{"compound": "hydroxylated α-cristobalite SiO2(101) (single silanols, 4.9 OH/nm²)", "system": "band of the B-O stretch of O bonded to B and Si (mixed with the symmetric B-O stretch of OH bonded to B; one mode per cell) at the reacting site before the step B-O-H* + Hf(NMe2)4 → B-O-Hf(NMe2)3* + HNMe2 (earlier: BCl3 binds at O-H and loses Cl as HCl, then H2O replaces the grafted group's Cl with OH, releasing HCl (twice)), slab model with a cell area of 1.6 nm²", "method": "DFT-PBEsol", "remark": "not checked against measurements", "out-of-plane IR intensity per cell [km/mol]": 200}
{"compound": "clean 2×1-reconstructed Si(001) surface", "system": "band of the Si-H stretch of SiH bonded to Ge and two Si (one mode per cell) at the reacting site after the step SiH3Cl(g) → SiH2Cl* + H* (at the two atoms of one dimer (bare Si and bare Ge)), slab model with a cell area of 2.4 nm²", "method": "r2SCAN+rVV10", "remark": "not checked against measurements; the product may have lower forms", "out-of-plane IR intensity per cell [km/mol]": 9.3}
{"compound": "clean Mo(110) surface", "system": "band of the umbrella of CH3 bonded to N (one mode per cell) at the reacting site after the step NMe2* → NMe* + CH3* (earlier: NMe2 is adsorbed alone), slab model with a cell area of 1.1 nm²", "method": "r2SCAN+rVV10", "remark": "not checked against measurements; the product may have lower forms", "out-of-plane IR intensity per cell [km/mol]": 2.7}